DFT results

crystal, space group, system, theory, energy of cleavage [J m⁻²]
monoclinic BiSb5Te9, Cm, "isolated sheet, 2 monolayers", PET-MAD-S 1.6+D3(BJ) (machine-learned potential), 0.35
monoclinic BiSbTe3, C2/m, "isolated sheet, 2 monolayers", PET-OMAD-S+D3(BJ) (machine-learned potential), 0.76